Simulation summary

- MoRe2B(0 2 1) surface [Cmcm, orthorhombic]: r2SCAN surface energy γ 3.51 J m-2
- LuPa3N4(1 1 2) surface [P4/nmm, tetragonal]: r2SCAN surface energy γ 1.83 J m-2
- Ta2FeOsAl2(1 1 -1) surface [P21/m, monoclinic]: r2SCAN surface energy γ 2.64 J m-2
- RhPd5(01-13) surface [P-3m1, trigonal]: r2SCAN surface energy γ 1.70 J m-2
- BeRh2O4(1 0 1) surface [Pnma, orthorhombic]: r2SCAN surface energy γ 2.05 J m-2
- Pt4Cu3 [R-3m], (0001) surface: r2SCAN surface energy γ 1.07 J m-2
- Na3Ge5SbO14(10-10) surface [P321, trigonal]: r2SCAN surface energy γ 1.26 J m-2
- CoPd [Cmcm], (111) surface: RPBE surface energy γ 1.39 J m-2
- Pb2Lu2O7(3 3 1) surface [Fd-3m, cubic]: r2SCAN (remark: may be polar) surface energy γ 1.02 J m-2
- Mg3Nb6O11(01-11) surface [P-3m1, trigonal]: r2SCAN (remark: may be polar) surface energy γ 1.67 J m-2
- AgAu2TaTe4(1 0 2) surface [P-42m, tetragonal]: r²SCAN+rVV10 surface energy γ 0.55 J m-2
- Sc3Ni6Si2(1 0 0) surface [Im-3m, cubic], nonmagnetic calculation: PBEsol surface energy γ 2.12 J m-2
- Zr6Pd16Si7(2 1 1) surface [Fm-3m, cubic]: r2SCAN surface energy γ 1.92 J m-2
- Cs2ZrSnTe4(1 1 0) surface [P2/m, monoclinic]: r²SCAN+rVV10 (remark: perhaps lowered by a distortion) surface energy γ 0.29 J m-2
- LiThCu4 [Cmmm], (130) surface: r2SCAN surface energy γ 1.28 J m-2
- KInTe2 [R-3m], (10-14) surface: r²SCAN+rVV10 surface energy γ 0.24 J m-2